layered hexagonal AlN alloyed with B (8.33% of the cation sublattice), flat layers imposed, clamped to the wurtzite phase's (0001) plane at -2% biaxial strain, one quasi-random Al44B4N48 cell by HSE06 on r²SCAN+rVV10 geometries (remark: not checked against measurements) => energy referenced to the wurtzite film 520.2 meV per formula unit
bcc W(100) with an ordered adlayer of one H atom per primitive surface cell, primitive surface cell by r²SCAN + Boltzmann transport (remark: this method missed its lab check; the bare face reconstructs in a wider cell; the layer's order was imposed; the layer has no moiré or disorder to scatter from) => 1 - p (0 for a specular surface) 0.772, (ρ_film − ρ_0)·t/2 for a thick film with two identical surfaces 15.01 μΩ cm nm